When a (010)-oriented Pb2ZrTiO6 surface (Amm2) (8.0 Å film) is calculated with MACE-MPA-0+D3(BJ) (machine-learned potential), the E_surf is 0.95 J/m². When a (100)-oriented InGaAl2N4 surface (I-4) (11.5 Å film) is calculated with DFT (LDA), the IP is 4.94 eV.